Calculations on NbZrHfN3 [P3m1] with AM05 yield a theoretical band gap of 0.00 eV.
With LAK, we obtain for Ba2SrTi3O9 [Cmmm] (at 20 GPa) a theoretical band gap of 2.62 eV.
Calculations on V2MgO6 [C2/m] (at 2 GPa) with HSE03 yield a theoretical band gap of 3.61 eV.
With r²SCAN, we obtain for ordered Hf0.75Ti0.25O2 [Cmmm] a theoretical band gap of 2.08 eV.